Relaxed structures from a DFT study of a Si dangling bond (backed by three Si) near the interface of Al2O3 on Si(001)

They can include metastable forms and reference structures, such as a clean host or a free molecule. Learned potentials proposed many of the starting structures, and made any amorphous part.

A reaction's end (Al54FH5O94Si104), relaxed in r2SCAN:
258
Lattice="10.8885 0 0 0 10.8885 0 0.0498 0.3116 31.9149" pbc="T T T"
O 9.829 1.754 0.042
O 1.478 4.27 0.019
O 4.067 7.114 0.117
Si 0.245 5.301 0.507
Si 5.129 5.931 0.523
Si 5.97 10.495 0.509
Si 8.407 2.607 0.56
Si 10.756 0.49 0.72
Si 2.586 3.215 0.679
Si 3.057 8.267 0.702
Si 7.736 8.879 0.654
Si 6.876 1.383 1.841
Si 1.388 6.981 1.786
Si 6.853 7.005 1.787
Si 9.586 4.196 1.887
Si 9.525 9.748 1.894
Si 1.478 1.594 1.985
Si 4.123 4.365 1.978
Si 4.299 9.712 1.997
Si 5.534 2.877 3.156
Si 8.231 5.631 3.155
Si 0.052 8.337 3.167
Si 2.862 0.188 3.256
Si 8.207 0.169 3.349
Si 0.03 2.889 3.331
Si 2.718 5.686 3.297
Si 5.574 8.302 3.335
Si 6.877 4.256 4.54
Si 4.184 1.569 4.609
Si 1.403 4.279 4.648
Si 4.132 6.988 4.646
Si 9.578 6.989 4.564
Si 1.43 9.699 4.553
Si 9.581 1.529 4.68
Si 6.893 9.665 4.703
Si 5.506 5.592 5.942
Si 0.082 0.149 5.964
Si 5.509 0.182 5.993
Si 2.788 2.902 5.969
Si 8.21 2.921 5.975
Si 0.038 5.641 5.975
Si 8.26 8.31 6.012
Si 2.773 8.361 5.968
Si 1.427 1.523 7.33
Si 4.151 4.255 7.323
Si 9.576 4.27 7.34
Si 6.861 6.947 7.334
Si 1.421 6.992 7.336
Si 4.128 9.707 7.342
Si 9.621 9.692 7.343
Si 6.87 1.546 7.352
Si 2.767 0.161 8.708
Si 8.251 0.169 8.691
Si 0.048 2.883 8.685
Si 5.493 2.905 8.695
Si 2.793 5.614 8.68
Si 8.22 5.61 8.712
Si 0.073 8.346 8.708
Si 5.497 8.327 8.685
Si 4.135 1.531 10.034
Si 1.418 4.25 10.029
Si 9.582 7 10.049
Si 6.88 9.687 10.038
Si 9.587 1.525 10.088
Si 6.863 4.246 10.068
Si 4.15 6.959 10.067
Si 1.409 9.694 10.094
Si 5.532 0.193 11.364
Si 2.756 2.865 11.385
Si 8.189 2.871 11.442
Si 0.055 5.628 11.369
Si 5.546 5.625 11.442
Si 2.773 8.309 11.422
Si 8.223 8.336 11.437
Si 0.041 0.154 11.476
Si 4.172 4.19 12.696
Si 9.551 4.304 12.711
Si 4.194 9.701 12.674
Si 1.415 1.533 12.809
Si 6.84 1.495 12.839
Si 1.391 6.946 12.783
Si 6.915 6.978 12.854
Si 9.531 9.694 12.853
Si 2.829 5.529 14.011
Si 10.85 2.951 14.061
Si 5.536 8.431 14.103
Si 2.862 11.002 14.063
Si 5.456 2.87 14.171
Si 8.279 5.58 14.232
Si 10.884 8.284 14.169
Si 8.156 0.155 14.28
Si 4.155 6.982 15.263
Si 1.45 4.199 15.368
Si 1.442 9.682 15.37
Si 9.502 1.666 15.525
Si 6.833 4.201 15.543
Si 4.104 1.48 15.565
Si 9.603 6.949 15.689
Si 6.771 9.688 15.721
Si 0.464 0.611 16.416
Si 2.162 2.29 16.577
Si 5.688 5.91 16.649
Si 2.675 8.145 16.621
Si 0.521 5.81 16.761
Si 7.975 8.103 17.032
Si 5.589 0.43 17.1
Si 7.954 2.727 17.051
O 1.576 7.021 17.164
O 6.852 6.909 17.294
O 6.963 1.382 17.516
H 0.151 0.32 17.844
H 4.89 5.368 17.766
O 3.596 8.725 17.802
O 2.191 2.355 18.241
O 0.43 5.038 18.204
O 8.52 8.752 18.402
O 8.29 3.343 18.482
O 5.188 0.368 18.737
Al 1.607 0.847 19.285
Al 1.055 3.623 19.251
O 1.492 10.022 19.281
Al 7.019 0.877 19.415
Al 3.735 8.26 19.458
O 8.78 0.602 19.607
O 2.496 4.666 19.597
O 5.436 7.612 19.597
O 0.338 2.046 19.686
O 5.415 4.69 19.822
Al 1.162 6.044 19.754
O 7.919 5.606 19.859
Al 8.646 9.629 19.941
Al 6.256 6.148 20.031
O 2.251 7.468 20.003
O 10.691 7.203 20.093
Al 7.628 3.769 20.151
O 6.577 2.286 20.319
O 6.905 10.155 20.323
Al 0.858 8.775 20.36
Al 4.432 11.086 20.426
O 2.887 1.041 20.511
Al 9.829 1.591 20.634
Al 3.903 4.419 20.575
O 0.267 4.677 20.572
Al 9.124 6.619 20.702
O 4.281 9.389 20.71
O 10.171 9.621 20.814
Al 6.024 8.7 20.98
O 8.081 8.098 21.087
O 9.069 3.123 21.166
O 4.132 3.025 21.628
O 6.103 6.607 21.784
O 5.226 0.72 21.931
O 3.408 5.489 22.003
O 10.611 0.923 22.052
Al 2.804 1.904 22.058
Al 5.847 2.488 22.071
O 6.926 4.045 22.052
Al 10.441 4.427 22.148
O 1.383 9.199 22.118
O 9.083 5.679 22.231
O 1.516 3.116 22.367
Al 10.646 10.025 22.526
O 6.217 9.127 22.747
Al 4.654 6.451 22.759
O 7.368 1.658 22.91
Al 8.212 8.434 22.886
Al 6.67 10.921 22.917
Al 8.327 3.107 22.973
Al 2.175 4.638 22.979
O 0.721 5.599 23.059
Al 7.221 5.559 23.092
O 9.998 8.291 23.187
O 2.169 0.892 23.334
O 3.989 7.945 23.279
O 8.355 10.204 23.253
Al 2.437 8.759 23.416
Al 0.424 1.802 23.517
O 10.07 3.164 23.451
O 7.649 7.134 23.944
O 5.29 2.716 23.97
O 5.488 5.551 23.992
Al 10.911 6.983 23.958
O 7.951 4.338 24.305
Al 4.986 9.17 24.29
O 10.749 10.799 24.253
O 2.993 4.106 24.423
O 5.746 10.818 24.514
O 1.473 7.833 24.585
Al 4.749 4.188 24.719
O 3.221 9.766 24.706
Al 9.131 10.462 24.843
Al 2.148 0.434 25.087
Al 5.064 1.41 25.093
O 1.034 2.049 25.294
O 10.247 6.161 25.366
Al 8.874 5.053 25.585
Al 7.388 7.651 25.622
O 3.438 1.567 25.712
O 5.714 8.282 25.674
O 8.52 9.026 25.703
Al 2.3 3.16 25.861
O 8.558 0.59 26.187
Al 1.998 8.411 26.217
O 7.708 6.085 26.429
O 1.448 10.195 26.425
O 4.474 4.32 26.497
O 1.835 4.915 26.522
O 5.857 2.009 26.566
O 9.868 4.215 26.803
O 3.469 7.412 26.77
Al 0.27 5.73 26.932
Al 3.368 5.676 27.079
Al 7.337 1.35 27.16
O 0.81 7.502 27.21
Al 5.172 8.075 27.44
Al 8.211 9.733 27.362
Al 4.704 2.838 27.69
Al 0.402 10.828 27.718
O 2.705 2.882 27.752
O 7.266 8.268 27.767
O 9.932 9.686 27.936
Al 9.678 2.939 27.954
O 7.961 2.628 28.142
Al 7.622 6.548 28.157
O 6.979 10.852 28.155
O 10.661 1.511 28.264
O 5.652 6.499 28.253
O 4.662 9.368 28.431
O 9.462 6.82 28.488
Al 10.631 8.106 28.501
O 0.522 5.178 28.691
O 4.384 1.323 28.777
Al 2.649 1.512 28.949
Al 1.899 4.149 28.939
O 3.314 5.238 28.865
O 1.77 10.894 28.929
O 5.609 3.728 28.971
Al 5.413 10.739 29.11
O 7.953 5.199 29.291
Al 5.011 5.356 29.413
Al 7.312 3.592 29.525
Al 9.81 5.355 29.605
O 9.871 3.459 29.655
O 1.598 2.64 29.919
O 0.522 8.567 29.922
F 8.859 0.491 30.119
Al 10.77 1.985 30.165
H 7.52 8.811 30.341
Al 1.39 9.919 30.387
H 8.681 10.457 30.41
O 5.729 10.888 30.829
O 8.253 9.067 30.917
O 5.533 5.559 31.027
O 0.452 0.424 31.092
O 7.569 3.175 31.169
O 10.282 5.979 31.152
H 3.444 2.904 31.509
O 2.66 9.601 31.459

A reaction's end (Al54FH5O94Si104), relaxed in r2SCAN:
258
Lattice="10.8885 0 0 0 10.8885 0 0.0498 0.3116 31.9149" pbc="T T T"
O 1.488 4.27 0.022
O 9.881 1.788 0.104
O 4.088 7.083 0.117
Si 0.256 5.302 0.51
Si 5.148 5.903 0.535
Si 6.034 10.476 0.491
Si 8.42 2.601 0.564
Si 7.758 8.803 0.647
Si 10.788 0.49 0.743
Si 2.59 3.204 0.679
Si 3.083 8.25 0.68
Si 6.9 1.365 1.847
Si 1.406 6.979 1.782
Si 6.851 6.983 1.824
Si 9.587 4.205 1.887
Si 9.54 9.728 1.879
Si 1.5 1.593 2.007
Si 4.131 4.344 1.983
Si 4.326 9.707 1.967
Si 5.545 2.858 3.16
Si 8.24 5.623 3.177
Si 0.068 8.332 3.166
Si 8.227 0.144 3.348
Si 2.89 0.175 3.252
Si 0.032 2.887 3.332
Si 2.728 5.676 3.295
Si 5.571 8.298 3.34
Si 6.886 4.239 4.546
Si 1.449 9.69 4.549
Si 4.199 1.555 4.615
Si 1.408 4.276 4.648
Si 4.135 6.979 4.649
Si 9.594 6.986 4.569
Si 9.592 1.516 4.678
Si 6.9 9.657 4.704
Si 5.514 5.583 5.941
Si 0.097 0.141 5.961
Si 5.522 0.172 6.001
Si 2.795 2.894 5.965
Si 8.219 2.905 5.978
Si 0.048 5.636 5.981
Si 8.269 8.303 6.013
Si 2.78 8.351 5.974
Si 1.436 1.516 7.33
Si 4.156 4.247 7.321
Si 9.584 4.261 7.34
Si 6.869 6.938 7.333
Si 1.427 6.986 7.342
Si 4.136 9.698 7.345
Si 9.631 9.687 7.341
Si 6.879 1.536 7.359
Si 2.775 0.154 8.708
Si 8.261 0.161 8.694
Si 0.055 2.875 8.686
Si 5.499 2.899 8.695
Si 2.8 5.607 8.682
Si 8.227 5.601 8.712
Si 0.078 8.341 8.71
Si 5.505 8.318 8.687
Si 4.14 1.525 10.035
Si 1.424 4.244 10.03
Si 9.587 6.994 10.049
Si 6.888 9.68 10.038
Si 9.594 1.52 10.09
Si 6.867 4.24 10.069
Si 4.156 6.953 10.068
Si 1.415 9.69 10.095
Si 5.539 0.188 11.364
Si 2.761 2.859 11.386
Si 8.194 2.866 11.442
Si 0.06 5.623 11.369
Si 5.552 5.62 11.443
Si 2.778 8.303 11.422
Si 8.228 8.33 11.438
Si 0.047 0.149 11.477
Si 4.176 4.186 12.695
Si 9.555 4.301 12.711
Si 4.199 9.697 12.674
Si 1.419 1.529 12.81
Si 6.845 1.491 12.839
Si 1.395 6.942 12.783
Si 6.918 6.974 12.855
Si 9.535 9.69 12.854
Si 2.833 5.525 14.01
Si 10.853 2.948 14.061
Si 5.54 8.427 14.104
Si 2.866 10.998 14.062
Si 5.46 2.867 14.169
Si 8.283 5.577 14.232
Si 10.887 8.281 14.169
Si 8.16 0.152 14.28
Si 4.158 6.979 15.263
Si 1.451 4.198 15.367
Si 1.445 9.681 15.369
Si 9.505 1.665 15.526
Si 6.835 4.201 15.541
Si 4.106 1.48 15.563
Si 9.604 6.949 15.689
Si 6.772 9.687 15.721
Si 0.467 0.611 16.414
Si 2.164 2.29 16.575
Si 5.691 5.908 16.649
Si 2.678 8.143 16.619
Si 0.523 5.81 16.759
Si 7.955 2.729 17.049
Si 7.975 8.103 17.032
Si 5.59 0.433 17.097
O 1.578 7.021 17.163
O 6.852 6.909 17.295
O 6.963 1.385 17.513
H 0.155 0.32 17.843
H 4.895 5.363 17.767
O 3.599 8.724 17.8
O 2.192 2.358 18.238
O 0.429 5.04 18.203
O 8.519 8.753 18.401
O 8.285 3.347 18.481
O 5.185 0.376 18.733
Al 1.055 3.626 19.249
Al 1.606 0.85 19.282
O 1.496 10.025 19.28
Al 7.016 0.885 19.412
Al 3.731 8.265 19.458
O 8.777 0.608 19.603
O 2.496 4.669 19.596
O 5.431 7.614 19.604
O 0.336 2.05 19.68
O 5.415 4.694 19.826
Al 1.159 6.047 19.753
O 7.915 5.612 19.861
Al 8.642 9.635 19.938
Al 6.254 6.153 20.04
O 2.247 7.472 20.001
Al 7.623 3.775 20.15
O 10.688 7.206 20.091
O 6.574 2.291 20.32
O 6.901 10.162 20.317
Al 4.43 0.206 20.421
Al 0.856 8.778 20.355
O 2.886 1.05 20.507
Al 9.824 1.601 20.628
Al 3.901 4.424 20.577
O 0.267 4.68 20.572
Al 9.119 6.628 20.702
O 4.278 9.399 20.705
O 10.169 9.626 20.805
Al 6.02 8.711 20.976
O 8.073 8.104 21.087
O 9.063 3.13 21.163
O 4.131 3.031 21.632
O 6.102 6.606 21.793
O 5.223 0.726 21.93
O 10.607 0.928 22.044
O 3.402 5.491 22.005
Al 2.804 1.91 22.055
Al 5.845 2.495 22.074
O 6.922 4.05 22.057
Al 10.434 4.436 22.145
O 1.377 9.202 22.114
O 9.08 5.689 22.233
O 1.515 3.12 22.365
Al 10.643 10.03 22.514
O 6.209 9.132 22.744
Al 4.649 6.454 22.761
O 7.364 1.664 22.914
Al 8.202 8.432 22.89
Al 6.662 10.927 22.918
Al 8.323 3.114 22.973
Al 2.17 4.642 22.981
O 0.716 5.604 23.06
Al 7.212 5.566 23.1
O 9.992 8.299 23.178
O 8.346 10.208 23.242
O 2.167 0.895 23.326
O 3.978 7.95 23.268
O 10.066 3.171 23.445
Al 2.427 8.761 23.414
Al 0.423 1.813 23.505
O 5.284 2.72 23.98
O 5.479 5.554 23.997
Al 10.901 6.99 23.952
O 7.644 7.138 23.96
O 10.747 10.806 24.244
O 7.949 4.344 24.309
Al 4.975 9.174 24.277
O 2.985 4.109 24.426
O 5.736 10.823 24.513
O 1.465 7.835 24.585
Al 4.74 4.193 24.727
O 3.211 9.77 24.7
Al 9.131 10.462 24.822
Al 2.137 0.439 25.076
Al 5.048 1.41 25.097
O 1.026 2.055 25.282
O 10.236 6.182 25.366
Al 8.861 5.075 25.588
Al 7.38 7.661 25.649
O 3.422 1.568 25.717
O 5.692 8.279 25.652
O 8.554 9.019 25.687
Al 2.286 3.166 25.865
O 8.52 0.571 26.169
Al 1.987 8.413 26.216
O 1.431 10.193 26.411
O 4.464 4.325 26.507
O 1.825 4.929 26.516
O 7.695 6.083 26.451
O 5.834 1.999 26.581
O 9.869 4.242 26.797
O 3.455 7.415 26.784
Al 0.265 5.744 26.926
Al 7.332 1.37 27.149
Al 3.354 5.676 27.091
O 0.785 7.529 27.221
Al 8.195 9.747 27.321
Al 5.168 8.087 27.428
Al 4.684 2.841 27.703
O 7.237 8.279 27.669
Al 0.406 10.848 27.696
O 2.691 2.894 27.761
Al 9.692 2.965 27.941
O 9.896 9.736 27.99
O 7.967 2.647 28.125
O 10.688 1.542 28.188
Al 7.602 6.58 28.18
O 7.023 10.888 28.201
O 5.646 6.526 28.286
O 4.67 9.402 28.397
O 9.432 6.855 28.512
Al 10.611 8.126 28.519
O 0.513 5.202 28.689
O 4.363 1.329 28.797
O 3.303 5.236 28.879
O 1.756 10.892 28.921
Al 2.62 1.523 28.958
O 5.61 3.737 28.967
Al 1.873 4.151 28.966
Al 5.419 10.75 29.114
O 7.945 5.219 29.312
Al 5.003 5.362 29.428
Al 7.312 3.614 29.515
O 9.864 3.47 29.644
Al 9.802 5.372 29.609
H 9.17 10.687 29.692
O 1.552 2.634 29.92
O 0.471 8.606 29.949
H 8.108 0.847 30.131
O 9.054 0.644 30.152
Al 10.689 1.951 30.173
Al 1.404 9.925 30.392
O 5.836 10.97 30.807
O 5.544 5.511 31.045
F 8.191 8.747 31.02
O 0.507 0.433 31.126
O 7.61 3.06 31.122
O 10.295 5.981 31.155
O 2.712 9.557 31.403
H 3.437 2.892 31.5

A reaction's end (Al54FH5O94Si104), relaxed in r2SCAN:
258
Lattice="10.8885 0 0 0 10.8885 0 0.0498 0.3116 31.9149" pbc="T T T"
O 1.442 4.259 0.047
O 4.045 7.123 0.093
Si 8.368 2.597 0.539
Si 0.22 5.305 0.51
Si 5.091 5.925 0.503
Si 5.959 10.508 0.561
Si 10.708 0.471 0.688
Si 2.565 3.217 0.693
Si 3.04 8.273 0.696
Si 7.726 8.915 0.776
Si 1.371 6.986 1.786
Si 6.822 6.99 1.782
Si 6.856 1.406 1.867
Si 9.559 4.184 1.871
Si 1.435 1.584 1.962
Si 4.097 4.378 1.989
Si 4.273 9.704 2.01
Si 9.536 9.764 1.956
Si 8.208 5.623 3.149
Si 2.828 0.19 3.249
Si 5.506 2.893 3.171
Si 0.054 8.332 3.194
Si 0.004 2.887 3.322
Si 2.697 5.697 3.306
Si 5.559 8.299 3.342
Si 8.198 0.197 3.378
Si 4.155 1.57 4.606
Si 1.38 4.279 4.643
Si 6.858 4.263 4.55
Si 9.558 6.981 4.564
Si 1.421 9.703 4.57
Si 9.57 1.547 4.703
Si 4.115 6.992 4.657
Si 6.879 9.669 4.705
Si 0.069 0.155 5.975
Si 5.488 0.185 5.991
Si 2.767 2.906 5.969
Si 8.193 2.934 5.99
Si 0.02 5.639 5.977
Si 5.491 5.598 5.951
Si 8.246 8.31 6.013
Si 2.763 8.366 5.983
Si 1.414 1.528 7.338
Si 4.134 4.256 7.324
Si 1.405 6.992 7.337
Si 6.847 6.952 7.34
Si 9.606 9.693 7.345
Si 6.852 1.548 7.353
Si 9.562 4.277 7.353
Si 4.117 9.712 7.352
Si 2.755 0.167 8.714
Si 8.235 0.171 8.692
Si 0.034 2.887 8.692
Si 5.478 2.908 8.697
Si 2.778 5.616 8.682
Si 8.207 5.618 8.721
Si 0.06 8.348 8.71
Si 5.487 8.332 8.693
Si 4.123 1.534 10.039
Si 1.406 4.253 10.033
Si 6.87 9.691 10.043
Si 9.573 1.526 10.09
Si 6.85 4.249 10.07
Si 4.138 6.961 10.069
Si 9.571 7.006 10.055
Si 1.397 9.696 10.096
Si 5.522 0.197 11.368
Si 2.746 2.868 11.389
Si 8.177 2.874 11.443
Si 0.044 5.632 11.373
Si 5.535 5.628 11.444
Si 2.762 8.311 11.424
Si 8.214 8.341 11.442
Si 0.029 0.156 11.477
Si 4.164 4.192 12.698
Si 9.541 4.306 12.712
Si 4.184 9.703 12.675
Si 1.405 1.535 12.81
Si 6.831 1.498 12.842
Si 1.382 6.948 12.786
Si 6.905 6.98 12.856
Si 9.523 9.697 12.858
Si 2.821 5.531 14.011
Si 10.842 2.953 14.06
Si 5.528 8.434 14.104
Si 2.853 11.004 14.063
Si 5.448 2.874 14.172
Si 8.27 5.582 14.233
Si 10.877 8.287 14.173
Si 8.149 0.158 14.281
Si 4.149 6.983 15.261
Si 1.443 4.199 15.368
Si 1.437 9.685 15.373
Si 9.497 1.669 15.524
Si 6.826 4.203 15.545
Si 4.099 1.481 15.563
Si 9.598 6.949 15.689
Si 6.765 9.69 15.721
Si 0.455 0.613 16.417
Si 2.156 2.289 16.575
Si 2.672 8.146 16.62
Si 5.681 5.911 16.651
Si 0.518 5.81 16.762
Si 7.971 8.103 17.029
Si 5.588 0.436 17.099
Si 7.953 2.732 17.051
O 1.571 7.025 17.158
O 6.848 6.91 17.289
O 6.962 1.387 17.512
H 0.138 0.322 17.844
H 4.883 5.371 17.768
O 3.603 8.719 17.796
O 2.195 2.354 18.237
O 0.435 5.037 18.203
O 8.521 8.753 18.395
O 8.294 3.347 18.48
O 5.188 0.377 18.733
Al 1.612 0.846 19.284
Al 1.06 3.622 19.251
O 1.5 10.022 19.265
Al 7.023 0.881 19.413
Al 3.743 8.255 19.453
O 8.783 0.606 19.601
O 2.503 4.662 19.595
O 5.443 7.605 19.595
O 0.342 2.045 19.681
O 5.424 4.688 19.823
Al 1.167 6.042 19.757
O 7.929 5.607 19.863
Al 8.648 9.629 19.934
Al 6.266 6.145 20.039
O 2.256 7.467 19.994
O 10.697 7.201 20.091
Al 7.641 3.772 20.156
O 6.588 2.291 20.319
Al 0.863 8.776 20.346
O 6.909 10.155 20.309
Al 4.438 11.086 20.422
O 2.893 1.041 20.507
Al 9.832 1.593 20.631
Al 3.911 4.415 20.574
O 0.274 4.674 20.57
Al 9.13 6.623 20.711
O 4.291 9.389 20.698
O 10.177 9.623 20.794
Al 6.035 8.699 20.969
O 8.084 8.1 21.087
O 9.078 3.126 21.168
O 4.142 3.022 21.63
O 6.115 6.607 21.787
O 5.24 0.718 21.923
O 10.616 0.919 22.042
O 3.415 5.484 21.999
Al 2.809 1.905 22.054
Al 5.86 2.488 22.07
O 6.938 4.046 22.063
Al 10.446 4.42 22.146
O 1.383 9.203 22.099
O 9.093 5.68 22.239
O 1.526 3.117 22.363
Al 10.646 10.02 22.508
O 6.227 9.123 22.732
Al 4.66 6.452 22.751
O 7.38 1.656 22.91
Al 8.205 8.422 22.899
Al 6.683 10.917 22.908
Al 8.334 3.11 22.989
Al 2.18 4.639 22.975
O 0.726 5.597 23.05
Al 7.23 5.561 23.115
O 3.981 7.95 23.238
O 10 8.286 23.166
O 8.364 10.2 23.244
O 2.172 0.892 23.323
O 10.079 3.155 23.449
Al 2.427 8.751 23.398
Al 0.431 1.793 23.513
Al 10.896 6.973 23.947
O 5.306 2.713 23.971
O 5.489 5.553 23.986
O 7.659 7.127 23.973
O 10.764 10.802 24.241
O 7.959 4.338 24.327
Al 4.982 9.165 24.252
O 2.994 4.12 24.428
O 5.752 10.808 24.496
O 1.46 7.83 24.565
Al 4.758 4.186 24.705
O 3.211 9.758 24.685
Al 9.154 10.441 24.828
Al 2.158 0.424 25.073
Al 5.091 1.398 25.086
O 1.053 2.04 25.297
O 10.263 6.129 25.359
Al 8.857 5.06 25.631
O 5.693 8.263 25.607
O 3.461 1.549 25.682
Al 7.396 7.651 25.679
O 8.605 8.992 25.677
Al 2.339 3.137 25.851
O 8.543 0.534 26.193
Al 1.987 8.412 26.193
O 1.45 10.2 26.427
O 4.507 4.295 26.479
O 7.73 6.09 26.502
O 5.88 1.954 26.582
O 1.886 4.877 26.61
O 3.454 7.433 26.733
O 9.889 4.19 26.803
Al 0.297 5.723 26.908
Al 3.469 5.701 27.087
Al 7.361 1.312 27.194
O 0.797 7.501 27.184
Al 8.25 9.721 27.322
Al 5.172 8.099 27.378
O 7.21 8.285 27.58
O 2.767 2.838 27.721
Al 4.736 2.829 27.677
Al 0.419 10.844 27.727
Al 9.675 2.964 27.999
O 9.949 9.704 27.963
O 7.979 2.576 28.186
O 5.549 6.482 28.166
O 10.633 1.504 28.318
Al 7.592 6.633 28.28
O 7.082 10.838 28.26
O 4.686 9.4 28.381
Al 10.657 8.113 28.498
O 9.437 6.896 28.558
O 0.505 5.212 28.677
O 4.447 1.32 28.82
Al 1.905 4.175 28.79
O 3.313 5.241 28.853
O 1.798 10.927 28.931
Al 2.715 1.52 28.954
O 5.605 3.741 28.951
Al 5.459 10.72 29.124
O 8.011 5.114 29.189
Al 4.995 5.367 29.401
Al 7.287 3.586 29.507
Al 9.805 5.386 29.595
O 9.927 3.48 29.692
O 1.664 2.689 29.874
O 0.593 8.559 29.899
F 7.196 7.361 30.005
Al 10.881 2.06 30.155
H 7.741 8.193 30.436
Al 1.405 9.938 30.373
H 7.72 9.923 30.568
O 5.857 10.849 30.846
O 0.399 0.431 31.042
O 5.453 5.48 31.041
O 8.205 9.188 30.994
O 7.529 3.143 31.147
O 10.262 6 31.159
H 3.428 2.896 31.534
O 2.65 9.652 31.487
O 9.777 1.986 31.9
